When NbPS (Immm) is calculated with PBE, the density of states within about 0.4 eV of the Fermi energy is 0.516 states/eV per atom.

When Se replacing P (SeP) in 3C-gallium phosphide (site fraction 1/16) is calculated with PBE, the substitution energy is 0.84 eV.

When a neutral O vacancy (VO) (3-fold site) in titanium dioxide (Pnma) (24-atom supercell, O-rich conditions) is calculated with r²SCAN+rVV10 (remark: doubtful: it includes the strain energy of another functional's geometry), the E_f is 5.65 eV.

We ran PET-OMat-S (machine-learned potential) on the (11-20) surface of HfAl (P-6m2) (6.1 Å film) and found that its surface energy γ is 1.35 J m-2.

When ordered Hf₀.₅Zr₀.₅Si(010) surface (Pmc2₁) (thickness t = 15.7 Å) is calculated with LDA (remark: doubtful: it includes the strain energy of another functional's geometry), the surface energy γ is 2.65 J m-2.

When Br replacing S (BrS) (next to 1 Cd and 3 Zn) in ordered Cd₀.₅Zn₀.₅S (P3m1) (site fraction 1/18) is calculated with r²SCAN, the substitution energy is 1.56 eV.

We ran PBEsol on Tl₉ScLa₂ (P3̄m1) and found that its formation energy per atom is -0.31 eV atom⁻¹.

When Ge5Si3C2 (Cm) is calculated with PET-MAD-S 1.6 (machine-learned potential), the formation energy per atom is 0.33 eV atom⁻¹.

When Fe replacing Zn (FeZn) in SnZnLi₂Se₄ (I4̄) (site fraction 1/4) is calculated with PBE, the substitution energy is 1.28 eV.

We ran PBE on Ca6Ge2SO (Fm-3m) and found that its θ_D from elastic constants is 383.0 K.

When the (100) surface of K2Na3Cl5 (I4/mmm) (6.3 Å film) is calculated with r²SCAN, the surface energy γ is 0.30 J m-2.

We ran PW91 on AlGa₂P₃ (I4̄m2) and found that its theoretical largest gap near E_F is 1.627 eV and its theoretical occupied-unoccupied gap is 1.627 eV.